First-principles data

| Compound | Method | Remark | lg(k_fwd/s⁻¹) at 200 °C | lg(k_fwd/s⁻¹) at 300 °C | lg(k_fwd/s⁻¹) at 400 °C | log10 of the reverse reaction rate per site in s⁻¹ at unit coverages and 300 °C |
|---|---|---|---|---|---|---|
| CH₃C(C)CH* dissociation into CH₃CC* and CH* on Ru(10-11) | harmonic transition-state theory on r²SCAN+rVV10//rev-vdW-DF2 | the same calculation in rev-vdW-DF2 missed its lab check on barriers | 6.6 | 7.7 | 8.5 | 0.7 |
| reaction MoO(Cp)* → MoO* + (Cp)* on Mo(321) | harmonic transition-state theory on rev-vdW-DF2 | this method missed its lab check on barriers | 8.1 | 8.9 | 9.5 | 6.0 |